Computed values

At the optB88-vdW//rev-vdW-DF2 level, the reaction acac* + O* → CH3C(O)CC(CH3)O* + OH* on Mo(110) (acac: acetylacetonate) (remark: not checked against measurements) shows a ΔE of reaction with adsorbates at infinite separation of 0.65 eV.
At the r2SCAN+rVV10//rev-vdW-DF2 level, the reaction Ti(N(CH3)2)2Cp(NH)* + H* → Ti(N(CH3)2)Cp(NH)* + HN(CH3)2* on N/Ti-terminated TiN(100) (remark: this method puts whole depositions too far uphill) shows a ΔE of reaction with adsorbates at infinite separation of -1.10 eV.